DFT results

Q: What does HSE06 give for a tantalum dopant on a gallium site in zinc blende GaAs (1 in 16)?
A: The calculated HOMO-LUMO energy gap ΔE$_{HL}$ is 0.878 eV, the cell spin magnetic moment is 2 μ_B and the maximum site-projected spin moment is 1.204 μ_B.

Q: What does r²SCAN give for the neutral hydrogen vacancy in Ba$_{2}$SeH$_{2}$ [No. 164] (30-atom cell, from the pure elements)?
A: The formation energy E$_{f}$ is 1.12 eV.